NaTl2USe4 [#10]
functional: r²SCAN+rVV10
electron density of states mass: 5.6 m_e
effective density of conduction states at 300 K: 3.4e+20 per cm³
distance to the next conduction band of its spin: 0.07 eV
hole mass: 1.1 m_e
hole density of states mass: 1.7 m_e
effective density of valence states at 300 K: 5.7e+19 per cm³

CrFe5Al6 [#65]
functional: r2SCAN
field gradient Vzz (Cr): 5.23 ×10²¹ V/m²
field gradient's asymmetry (Cr): 0.03
quadrupole coupling size (Cr): 19.0 MHz
highest NQR line (Cr): 9.49 MHz

SrYPt2P2 [#164]
functional: r2SCAN
colour CIELAB (L*): 71
colour CIELAB (a*): 2
colour CIELAB (b*): 16
colour CIELAB (C*): 16

FrCuBr2 [#84]
functional: r²SCAN+rVV10
hole mass (in the ab plane): 27 m_e
hole mass (along c): 18 m_e